Calculated properties

Al4C2SeS [I-4] by hybrid DFT (HSE06) => magnetic moment 0.00 μB per atom